## SnTiZn [Cmmm, no. 65]
r2SCAN meta-GGA results
unscreened free-electron (Drude) plasma energy: 3.65 eV
unscreened plasma energy (minimum over polarisation directions): 3.25 eV
lowest plasmon excitation energy: 15.50 eV
fraction of incident sunlight absorbed by an opaque specimen: 46 %
visible transmittance T_vis at a film thickness of 10 nm: 22 %
hyperbolic window width: 0.00 eV

## Pd2Zn [Pnma, no. 62]
r2SCAN meta-GGA results
unscreened free-electron (Drude) plasma energy: 4.63 eV
unscreened plasma energy (minimum over polarisation directions): 3.85 eV
plasmonic quality factor −ε1/ε2 at 633 nm: 0.47
fraction of incident sunlight absorbed by an opaque specimen: 35 %
visible transmittance T_vis at a film thickness of 10 nm: 24 %
hyperbolic window width: 0.00 eV

## BiS2Se3Y6 [C2/m, no. 12]
r2SCAN meta-GGA results
unscreened free-electron (Drude) plasma energy: 3.30 eV
unscreened plasma energy (minimum over polarisation directions): 2.73 eV
lowest plasmon excitation energy: 16.64 eV
plasmonic quality factor −ε1/ε2 at 633 nm: 0.55
fraction of incident sunlight absorbed by an opaque specimen: 47 %
visible transmittance T_vis at a film thickness of 10 nm: 65 %

## Ca2Pt2Sn [Immm]
r2SCAN meta-GGA results
unscreened free-electron (Drude) plasma energy: 4.58 eV
unscreened plasma energy (minimum over polarisation directions): 2.55 eV
lowest plasmon excitation energy: 11.53 eV
plasmonic quality factor −ε1/ε2 at 633 nm: 0.14
fraction of incident sunlight absorbed by an opaque specimen: 43 %
visible transmittance T_vis at a film thickness of 10 nm: 44 %

## Sc3NiAl3Sn2 [P-62m]
r2SCAN meta-GGA results
unscreened free-electron (Drude) plasma energy: 3.37 eV
unscreened plasma energy (minimum over polarisation directions): 2.72 eV
lowest plasmon excitation energy: 14.99 eV
fraction of incident sunlight absorbed by an opaque specimen: 48 %
visible transmittance T_vis at a film thickness of 10 nm: 26 %
hyperbolic window width: 0.00 eV

## Bi2O8WY [Cmmm, no. 65]
r2SCAN meta-GGA results
unscreened free-electron (Drude) plasma energy: 1.68 eV
unscreened plasma energy (minimum over polarisation directions): 1.47 eV
lowest plasmon excitation energy: 0.93 eV
spectral width of the transmission window above the plasmon: 1.05 eV
fraction of incident sunlight absorbed by an opaque specimen: 78 %
visible transmittance T_vis at a film thickness of 10 nm: 68 %

## NNp2 [P-3m1, no. 164]
r2SCAN meta-GGA results
unscreened free-electron (Drude) plasma energy: 2.73 eV
unscreened plasma energy (minimum over polarisation directions): 2.39 eV
lowest plasmon excitation energy: 16.76 eV
fraction of incident sunlight absorbed by an opaque specimen: 46 %
visible transmittance T_vis at a film thickness of 10 nm: 21 %
hyperbolic window width: 0.00 eV

## As2CaCoRu [I-4m2, no. 119]
r2SCAN meta-GGA results
unscreened free-electron (Drude) plasma energy: 3.76 eV
unscreened plasma energy (minimum over polarisation directions): 3.69 eV
lowest plasmon excitation energy: 18.96 eV
plasmonic quality factor −ε1/ε2 at 633 nm: 0.02
fraction of incident sunlight absorbed by an opaque specimen: 48 %
visible transmittance T_vis at a film thickness of 10 nm: 28 %

## LaZnSn [P-6m2]
r2SCAN meta-GGA results
unscreened free-electron (Drude) plasma energy: 3.39 eV
unscreened plasma energy (minimum over polarisation directions): 2.92 eV
lowest plasmon excitation energy: 0.70 eV
interband absorption edge: 0.85 eV
spectral width of the transmission window above the plasmon: 0.16 eV
fraction of incident sunlight absorbed by an opaque specimen: 53 %

## Cu2PdSr2 [C2/c, no. 15]
r2SCAN meta-GGA results
unscreened free-electron (Drude) plasma energy: 3.18 eV
unscreened plasma energy (minimum over polarisation directions): 2.65 eV
lowest plasmon excitation energy: 6.75 eV
plasmonic quality factor −ε1/ε2 at 633 nm: 0.32
fraction of incident sunlight absorbed by an opaque specimen: 43 %
visible transmittance T_vis at a film thickness of 10 nm: 41 %

## ordered SrZnSn0.5Si0.5 [P-6m2, no. 187]
r2SCAN meta-GGA results
unscreened free-electron (Drude) plasma energy: 1.80 eV
unscreened plasma energy (minimum over polarisation directions): 0.81 eV
lowest plasmon excitation energy: 11.63 eV
fraction of incident sunlight absorbed by an opaque specimen: 53 %
visible transmittance T_vis at a film thickness of 10 nm: 24 %
hyperbolic window width: 0.00 eV

## Pt2RhRu [I-4m2, no. 119]
r2SCAN meta-GGA results
unscreened free-electron (Drude) plasma energy: 6.90 eV
unscreened plasma energy (minimum over polarisation directions): 5.29 eV
plasmonic quality factor −ε1/ε2 at 633 nm: 0.92
fraction of incident sunlight absorbed by an opaque specimen: 19 %
visible transmittance T_vis at a film thickness of 10 nm: 10 %
hyperbolic window width: 0.00 eV

## Al8Au4GaSr [P4mm, no. 99]
r2SCAN meta-GGA results
unscreened free-electron (Drude) plasma energy: 5.09 eV
unscreened plasma energy (minimum over polarisation directions): 3.05 eV
lowest plasmon excitation energy: 14.45 eV
plasmonic quality factor −ε1/ε2 at 633 nm: 0.50
fraction of incident sunlight absorbed by an opaque specimen: 36 %
visible transmittance T_vis at a film thickness of 10 nm: 47 %

## Al8CoLa2 [P4/mmm, no. 123]
r2SCAN meta-GGA results
unscreened free-electron (Drude) plasma energy: 4.39 eV
unscreened plasma energy (minimum over polarisation directions): 2.61 eV
lowest plasmon excitation energy: 14.54 eV
fraction of incident sunlight absorbed by an opaque specimen: 40 %
visible transmittance T_vis at a film thickness of 10 nm: 16 %
hyperbolic window width: 0.00 eV

## Y4NBr3Cl2 [C2/m]
r2SCAN+rVV10 results
unscreened free-electron (Drude) plasma energy: 1.56 eV
unscreened plasma energy (minimum over polarisation directions): 0.31 eV
lowest plasmon excitation energy: 1.00 eV
spectral width of the transmission window above the plasmon: 0.00 eV
fraction of incident sunlight absorbed by an opaque specimen: 62 %
visible transmittance T_vis at a film thickness of 10 nm: 55 %

## Cu2PdSiS4 [I-42m]
r2SCAN meta-GGA results
unscreened free-electron (Drude) plasma energy: 1.87 eV
unscreened plasma energy (minimum over polarisation directions): 1.50 eV
lowest plasmon excitation energy: 1.89 eV
spectral width of the transmission window above the plasmon: 0.00 eV
fraction of incident sunlight absorbed by an opaque specimen: 65 %
visible transmittance T_vis at a film thickness of 10 nm: 87 %